[HSE] Ni2PdRhGe2 (P4mm): cell volume per atom = 13.0 Å³/atom
[GGA-PBEsol] SnSe2 (I-42d), -4.5% strain along the [110] axis, no transverse cell relaxation (remark: doubtful: it relaxed to a cell whose proportions differ from the given one's by over 8%; without LO-TO splitting): highest-frequency Γ mode without LO–TO splitting = 242 1/cm
[HSE] Al2Ag2La (I4/mmm): wavenumber of the lowest-lying optical phonon at the Brillouin zone centre (negative if imaginary) = 60.20 1/cm
[HSE] NbWTi2C4 (P4mm): calculated E_g = 0.00 eV